Computed values

| compound | case | functional | mean length of the Ge-Ge bonds anchoring it to the surface, before the kick [Å] | Ge–H distance inside the group before the recoil kick [Å] | Σq_Bader of the group before the kick [e] |
|---|---|---|---|---|---|
| Ge(100)-(2×1), with one H on each dimer atom | recoil ejection of GeH from the surface, kick 25° from the outward normal at a random open azimuth to the group GeH as a whole, which has 3 Ge-Ge bonds to the surface and whose Ge lies 1.45 Å below the highest atom, 1.28 nm² cell at 0 K | DFT (r2SCAN) | 2.47 | 1.55 | 0.00 |